First-principles data

formula  theory  γ_int [J m-2]
WN on AlN(10-10)  r²SCAN  0.29